Task: estimate the r²SCAN+D3(BJ)-ATM result for Cu2ZrS3 in C2/m.
Answer: formation energy per atom -1.1 eV per atom

Task: estimate the SCAN+rVV10 result for Mg4Zn3O7 in I4/mmm (remark: doubtful: it includes the strain energy of another functional's geometry).
Answer: formation energy per atom -2.5 eV per atom

Task: estimate the SevenNet-l3i5 (machine-learned potential) result for Nb12SeS3 in Fm-3.
Answer: formation energy per atom -0.3 eV per atom

Task: estimate the HSE06 result for Cd4OSe3 in Pmn21.
Answer: formation energy per atom -0.8 eV per atom

Task: estimate the PBEsol result for Sc2Al3Si2 in C2/m.
Answer: formation energy per atom -0.6 eV per atom

Task: estimate the PBEsol result for CaMg3Nb2N6 in P1.
Answer: formation energy per atom -1.2 eV per atom

Q: What does PBEsol give for Ca2Co3O8 in C2/m?
A: The formation energy per atom is -1.7 eV per atom.

Task: estimate the HSE06 result for Be3ZnTeS3 in R3m.
Answer: formation energy per atom -0.9 eV per atom

Task: estimate the rev-vdW-DF2 result for Ni2AsSe2 in P63/mmc.
Answer: formation energy per atom -0.3 eV per atom

Task: estimate the HSE06 result for La6MoO12 in R-3.
Answer: formation energy per atom -3.3 eV per atom

Q: What does SevenNet-0 (machine-learned potential) give for CsKLaBiSe4 in P2/m?
A: The formation energy per atom is -1.3 eV per atom.

Q: What does HSE06 give for Pd5Au2Zn2 in C2/m (remark: doubtful: it includes the strain energy of another functional's geometry)?
A: The formation energy per atom is -0.4 eV per atom.